When F at an interstitial site complexed with H at an interstitial site in InGaZnO₄ [No. 10] (Ga and Zn ordered in rows, charge +1, spin 1/2, about C1 symmetry, nucleus: Ga with 4 O at 1.81 to 1.86 Å, 2.6 Å from the atom with the most spin) is calculated with DD-PBE0 on HSE06 geometries (remark: a lower, rearranged state exists; the isotropic part lacks core polarization), the ⁶⁹Ga isotropic hyperfine coupling is -48.1 MHz and the axial hyperfine coupling constant b of ⁶⁹Ga (with A∥ = a + 2b) is -0.85 MHz.